silicon phosphide (C2/m), +3% [010] uniaxial strain by HSE06+D3(BJ) → lowest optical phonon at the zone centre (negative if imaginary) 101.5 cm⁻¹
Mo3Au2 (I4/mmm) by SevenNet-l3i5 (machine-learned potential) → lowest optical phonon at the zone centre (negative if imaginary) 91.60 cm⁻¹